First-principles data

4H-SiC, point defect O$_{i}$, most stable configuration of each charge state by HSE (remark: not checked against measurements) -> transition level above valence band (+1/0) 0.43 eV, pressure coefficient of the transition level's height above the valence band (+1/0) -1 meV/GPa, pressure coefficient of the transition level's depth below the conduction band (+1/0) 3 meV/GPa
polar orthorhombic HfO$_{2}$ in Pca2$_{1}$, point defect H$_{i}$ by r²SCAN with HSE06 band edges (remark: a lower state may be missing; the host's gap may be too narrow) -> transition level above valence band (+1/-1) 3.91 eV, transition level below conduction band (+1/-1) 2.17 eV
an extra Sb atom in organosilicate glass (SiCOH) with one methyl group to each Si, mean over cells' lowest sites by r²SCAN+rVV10 on r²SCAN geometries (remark: not checked against measurements; the glass is a bond-switching model) -> transition level above valence band (+2/+1) 0.15 eV, transition level above valence band (+1/0) 2.10 eV, transition level above valence band (0/-1) 4.38 eV
rutile GeO2 in P42/mnm, B on O's site by G₀W₀@r²SCAN + r²SCAN relaxation energies (remark: a charge may not be stable; the host's gap may be too narrow; the carriers probably lie mostly on the host's atoms; not converged with the cell's size; not checked against measurements) -> transition level above valence band (+3/+2) 3.18 eV, transition level above valence band (+2/+1) 3.05 eV
Al7 N8 Sc1 in Cm, point defect Ta$_{i}$, chemically ordered alloy by r²SCAN with HSE06 band edges (remark: a lower state may be missing; spin-orbit coupling matters here, and is left out; less sure for a partly filled d or f shell; the host's gap may be too narrow) -> transition level above valence band (+2/+1) 3.49 eV, transition level below conduction band (+2/+1) 1.86 eV, transition level above valence band (+1/0) 4.12 eV, transition level below conduction band (+1/0) 1.23 eV, transition level above valence band (0/-2) 4.58 eV, transition level below conduction band (0/-2) 0.77 eV
α-GeTe in R3m, point defect Ni$_{Ge}$ by HSE (remark: spin-orbit coupling matters here, and is left out; less sure for a partly filled d or f shell; a charge may not be stable; this method missed its lab check) -> transition level above valence band (0/-2) 0.45 eV, transition level below conduction band (0/-2) 0.28 eV
diamond cubic Si in Fd-3m, interstitial vanadium (V, which isn't a vacancy), net spin 3 μB at charge +2 and 4 μB at charge +1 by HISS (remark: this level is far from its measurements; this method missed its lab check) -> transition level above valence band (+2/+1) 0.63 eV, transition level below conduction band (+2/+1) 0.80 eV
low quartz (SiO$_{2}$), point defect Te$_{O}$, total magnetization (μB): 2 for q = +2, 1 for q = +1, metastable minimum for q = +1 by r²SCAN (remark: this method missed its lab check) -> transition level above valence band (+2/+1) 1.05 eV, transition level below conduction band (+2/+1) 5.56 eV
baddeleyite (ZrO$_{2}$), (H$_{i}$–N$_{O}$) defect complex, most stable configuration of each charge state by DD-r²SCAN (remark: not checked against measurements) -> transition level above valence band (+2/0) 2.03 eV, pressure coefficient of the transition level's height above the valence band (+2/0) -7 meV/GPa, pressure coefficient of the transition level's depth below the conduction band (+2/0) 9 meV/GPa
Ga1 In1 O4 Zn1 in R3m, point defect Sc$_{Zn}$ by HSE06 + a hydrogenic model with r²SCAN's band mass (remark: less sure for a partly filled d or f shell; the host's gap may be too narrow; this method missed its lab check) -> transition level above valence band (+1/0) 3.01 eV, transition level below conduction band (+1/0) 0.03 eV
CuAu-ordered GaAlAs$_{2}$ in P$\bar{4}$m2, point defect Au$_{i}$, chemically ordered alloy by r²SCAN with HSE06 band edges (remark: a lower state may be missing; spin-orbit coupling matters here, and is left out; less sure for a partly filled d or f shell) -> transition level above valence band (+1/-1) 1.28 eV, transition level below conduction band (+1/-1) 0.57 eV
Hf adatom on free-standing monolayer h-BN by rev-vdW-DF2 (remark: such values missed their lab check) -> transition level above valence band (+2/+1) -1.58 eV, transition level relative to the vacuum level (+2/+1) -7.56 eV, transition level above valence band (+1/0) 1.28 eV, transition level relative to the vacuum level (+1/0) -4.69 eV, transition level above valence band (0/-1) 4.09 eV, transition level relative to the vacuum level (0/-1) -1.88 eV
N2 O1 Si2 in Cmc2$_{1}$, point defect Cr$_{Si}$, most stable configuration of each charge state by r²SCAN (remark: not checked against measurements) -> transition level above valence band (0/-1) 2.99 eV, pressure coefficient of the transition level's height above the valence band (0/-1) 36 meV/GPa, pressure coefficient of the transition level's depth below the conduction band (0/-1) 30 meV/GPa
wurtzite GaN, point defect V$_{Ga}$, most stable configuration of each charge state by DD-r²SCAN (remark: the spin is unsure; not checked against measurements) -> transition level above valence band (+1/0) 1.01 eV, pressure coefficient of the transition level's height above the valence band (+1/0) -23 meV/GPa, pressure coefficient of the transition level's depth below the conduction band (+1/0) 61 meV/GPa
Zn on W's site in free-standing monolayer 2H-WS2 by dielectric-dependent range-separated hybrid r²SCAN (remark: such values missed their lab check) -> transition level above valence band (-1/-2) 2.70 eV, transition level below conduction band (-1/-2) 0.23 eV, transition level relative to the vacuum level (-1/-2) -3.73 eV
an extra In atom in porous organosilicate glass (SiCOH) with two methyl groups to three Si, mean over cells' lowest sites by r²SCAN+rVV10 on r²SCAN geometries (remark: not checked against measurements; the glass is a bond-switching model) -> transition level above valence band (+1/0) 4.23 eV
zinc-blende ZnSe in F-43m, interstitial H by DD-RSH-CAM (remark: this method missed its lab check) -> transition level above valence band (+1/-1) 2.01 eV, transition level below conduction band (+1/-1) 1.07 eV
O on Te's site in free-standing monolayer GaTe by HSE (remark: depends on the cell's size; such values missed their lab check) -> transition level above valence band (0/-1) 2.20 eV, transition level below conduction band (0/-1) -0.03 eV, transition level relative to the vacuum level (0/-1) -3.53 eV
zinc-blende GaAs in F-43m, interstitial Ir, net spin 1 μB at charge +2 and 2 μB at charge +1 by HISS (remark: the spin is unsure; this method missed its lab check) -> transition level above valence band (+2/+1) 0.16 eV, transition level below conduction band (+2/+1) 1.56 eV
Au adatom on freestanding monolayer 1T-PtSe$_{2}$ by HSE (remark: such values missed their lab check) -> transition level above valence band (+1/0) 0.68 eV, transition level below conduction band (+1/0) 1.29 eV, transition level relative to the vacuum level (+1/0) -5.45 eV
hexagonal La$_{2}$O$_{3}$, point defect Ta$_{i}$ by HSE (remark: a lower state may be missing; spin-orbit coupling matters here, and is left out; less sure for a partly filled d or f shell; r2SCAN misplaces the host's 4f levels; an unsure finite-size correction; the host's gap may be too narrow; this method missed its lab check) -> transition level above valence band (+5/+3) 3.32 eV, transition level below conduction band (+5/+3) 1.96 eV
O on an outer site of N in free-standing monolayer WSi2N4 by r²SCAN+rVV10+SOC (remark: such values missed their lab check) -> transition level above valence band (+1/-1) 1.70 eV, transition level below conduction band (+1/-1) 0.53 eV, transition level relative to the vacuum level (+1/-1) -3.52 eV
V_Ge in free-standing monolayer GeSe (puckered) by rev-vdW-DF2 (remark: a carrier spreads over the cell; one charge is never the lowest in HSE06 (negative U); such values missed their lab check) -> transition level above valence band (0/-1) 0.20 eV, transition level below conduction band (0/-1) 0.99 eV, transition level relative to the vacuum level (0/-1) -4.51 eV
alpha-Si$_{3}$N$_{4}$, point defect Ta$_{Si}$, Wyckoff position 6c, coordinated by 4 N at an average distance of 1.74 Å by HSE (remark: spin-orbit coupling matters here, and is left out; less sure for a partly filled d or f shell; the host's gap may be too narrow; this method missed its lab check) -> transition level above valence band (+1/0) 3.45 eV, transition level below conduction band (+1/0) 2.69 eV, transition level above valence band (0/-1) 4.46 eV, transition level below conduction band (0/-1) 1.67 eV, transition level above valence band (-1/-3) 5.31 eV, transition level below conduction band (-1/-3) 0.82 eV
diamond (C), point defect Cu$_{C}$, most stable configuration of each charge state by r²SCAN -> transition level above valence band (-1/-2) 3.57 eV, pressure coefficient of the transition level's height above the valence band (-1/-2) 3 meV/GPa, pressure coefficient of the transition level's depth below the conduction band (-1/-2) 2 meV/GPa
cubic AlP, point defect Sn$_{P}$ by G₀W₀@r²SCAN + r²SCAN relaxation energies (remark: not converged with the cell's size; not checked against measurements) -> transition level above valence band (0/-1) 1.41 eV
cubic In$_{2}$O$_{3}$, point defect Hg$_{In}$, most stable configuration of each charge state by DD-r²SCAN (remark: not checked against measurements) -> transition level above valence band (0/-1) 2.02 eV, pressure coefficient of the transition level's height above the valence band (0/-1) 15 meV/GPa, pressure coefficient of the transition level's depth below the conduction band (0/-1) 20 meV/GPa
single H adatom on a suspended Sb monolayer with the buckled hexagonal structure by r²SCAN+rVV10 (remark: such values missed their lab check) -> transition level above valence band (+1/0) 0.32 eV, transition level below conduction band (+1/0) 1.18 eV, transition level relative to the vacuum level (+1/0) -4.75 eV, transition level above valence band (0/-1) 1.15 eV, transition level below conduction band (0/-1) 0.35 eV, transition level relative to the vacuum level (0/-1) -3.92 eV
molybdenum substituting for selenium in a free-standing 2H Janus MoSSe single layer by dielectric-dependent range-separated hybrid r²SCAN (remark: such values missed their lab check) -> transition level above valence band (+1/0) 0.83 eV, transition level below conduction band (+1/0) 1.77 eV, transition level relative to the vacuum level (+1/0) -5.51 eV, transition level above valence band (0/-1) 1.79 eV, transition level below conduction band (0/-1) 0.81 eV, transition level relative to the vacuum level (0/-1) -4.55 eV
N on O's site in amorphous In-Ga-Zn oxide (In:Ga:Zn = 2:2:1), mean over sites by r²SCAN (remark: a learned potential made the glass; not checked against measurements, and a related check on crystals missed) -> transition level above valence band (+1/-1) 0.70 eV
rhombohedral YOF in R-3m, Si on F's site by DD-RSH-CAM (remark: an unsure finite-size correction; the host's gap may be too wide) -> transition level above valence band (+5/+3) 4.88 eV, transition level below conduction band (+5/+3) 3.64 eV
HfZrO4 in P-1, Pb on Zr's site, an ordered alloy by DD-RSH-CAM (remark: spin-orbit coupling matters here, and is left out) -> transition level above valence band (0/-2) 3.87 eV, transition level below conduction band (0/-2) 2.65 eV